Computed values

[PBEsol + dilute-defect thermodynamics] cubic Zr3Al [No. 221], point defect Zr_Al (remark: not checked against measurements): effective (Arrhenius) formation energy at 300 °C (stoichiometric crystal) = 0.88 eV, effective (Arrhenius) formation energy at 300 °C (0.2 at.% excess Al) = 1.76 eV, effective (Arrhenius) formation energy at 300 °C (0.2 at.% excess Zr) = 0.00 eV
[scalar-relativistic r2SCAN] two-atom system of uncharged Ge and In in free space, lowest electronic state found, spin-unrestricted: expectation value of S² (0.8 Å apart) = 0.75, expectation value of S² (0.9 Å apart) = 0.76, expectation value of S² (1 Å apart) = 0.76, expectation value of S² (1.1 Å apart) = 0.76, expectation value of S² (1.2 Å apart) = 0.76, expectation value of S² (1.3 Å apart) = 0.76
[harmonic transition-state theory on rev-vdW-DF2] the reaction Ni(Me-amd)* → Ni* + Me-amd* on Ni/Si-terminated NiSi(111), Me-amd: N,N'-dimethylacetamidinate (remark: this method missed its lab check on barriers): log10 of the forward rate constant in s⁻¹ (200 °C) = 5.7, log10 of the forward rate constant in s⁻¹ (300 °C) = 6.8, log10 of the forward rate constant in s⁻¹ (400 °C) = 7.6, log10 of the backward rate constant in s⁻¹ (300 °C, per site at unit coverages) = 7.0
[rev-vdW-DF2//r2SCAN+rVV10] (100) crystal plane of beta-phase ZrF4, as a surface, reaction Zr* + 4 F* + 2 Zn(C2H5)2(g) → Zr vacancy + ZrF2(C2H5)2(g) + 2 ZnF(C2H5)(g) at a top Zr atom (originally bonded to 6 F), 1.54 nm² cell (remark: r2SCAN+rVV10 missed its lab check on which materials etch): overall reaction energy per atom removed = 4.93 eV
[LAK + defect scattering theory] cubic CoSi2 (cobalt disilicide) [No. 225], point defect C_Co (remark: not checked against measurements): residual resistivity in the dilute limit = 11.5 μΩ cm per at.%
[HSE06 on r2SCAN geometries] amorphous In-Ga-Zn oxide (In:Ga:Zn = 3:2:1), Ga atom (bonded to 4 O at 1.84 to 1.90 Å) (the lower in coupling of 2 such), defect-free, quenched sample 2 (remark: such values missed their lab check; a learned potential made the glass): quadrupole coupling C_Q of ⁷¹Ga = 19.4 MHz
[scalar-relativistic Hartree-Fock] two-atom system of uncharged Tc and Ta in free space, lowest electronic state found, head-on collision, by centre-of-mass energy (remark: not checked against measurements; lacks spin-orbit coupling, which matters here): distance of closest approach (at 3 eV) = 1.837 Å, distance of closest approach (at 10 eV) = 1.595 Å, distance of closest approach (at 30 eV) = 1.383 Å, distance of closest approach (at 100 eV) = 1.151 Å
[HSE06-D3(BJ)//r2SCAN+rVV10] Si0.5Ge0.5(100)-(2×1), with one F on each dimer atom, etch step (*Ge)2(*GeF)SiF + HF(g) → (*Ge)(*GeF)SiF2 + *GeH (HF breaking the Si-Ge back bond), at the Si that starts bonded to F at 1.59, Ge at 2.38, Ge at 2.38 and Ge at 2.46 Å, whose 2.38 Å bond breaks, 1.22 nm² cell (remark: its k-points omit Γ, so the gap may be too wide; one random arrangement of the alloy): theoretical gap of the thin slab with its surface states (before the step) = 1.83 eV, highest occupied level of the slab (before the step, relative to vacuum) = -7.37 eV, lowest unoccupied level of the slab (before the step, relative to vacuum) = -5.54 eV, theoretical gap of the thin slab with its surface states (at the transition state) = 1.69 eV, theoretical gap of the thin slab with its surface states (with the products adsorbed) = 1.92 eV